{"compound": "Hf3ZrV4Sn4", "space_group": "Amm2", "method": "AM05", "remark": "doubtful: it includes the strain energy of another functional's geometry", "mixing energy relative to HfVSn and ZrVSn in the I4/mmm structure [meV per atom]": -0.120}